monoclinic ordered Sn₀.₂₅Si₀.₂₅Ge₀.₅O₂ in P2/m (shear strain of +1.12% between the [001] and [010] directions) was studied in PBEsol+D3(BJ), where its computed bandgap energy equals 1.39 eV.
Within DFT-PBEsol, monoclinic NbW₂TaSi₅ in Cm is found to have a V/N of 14.7 Å³/atom.